First-principles data

1. a-InGaZnO₄ model prepared by cooling at 270 K/ps, Ga atom (bonded to 4 O; 3.77 Å from the defect) at an O vacancy (charge 0; the missing O was bonded to 2 In and 1 Ga; nearest metals Ga at 1.7 Å, In at 2.0 Å, In at 2.5 Å, Zn at 2.9 Å and In at 3.0 Å): r²SCAN (remark: such values missed their lab check; a learned potential made the glass) ⁷¹Ga QCC (C_Q) 14.8 MHz, EFG asymmetry parameter η 0.75